Simulation summary

Compound, Symmetry, System, Theory, Result
Nb2 Pd9 Zn1, "P4/mmm, no. 123", "neutral Pd on the Nb site, 24-atom cell, from the pure elements", PBEsol, defect formation energy 1.7 eV
K2 N6 Ni1 O12 Pb1, "Fm-3, no. 202", "N-site Se, 1 in 12", LDA, net magnetic moment of the simulation cell (spin only) 3 μB; max. atomic spin moment m_s 1.287 μB
InGa2AlSb4, P-42m, -, LDA, theoretical electronic gap between occupied and empty levels 0.030 eV
O1 Zn1 Zr3, "Cmcm, no. 63", "(110) slab, 12.9 Å film", HSE06, theoretical band gap 0.0 eV